Calculated properties

Calculations on a (101) film of Hf3Zn2In (about 12 Å thick ({301} on the underlying tetragonal axes), with Ag for the outermost Zn) with AM05 yield a calculated band gap of 0.00 eV.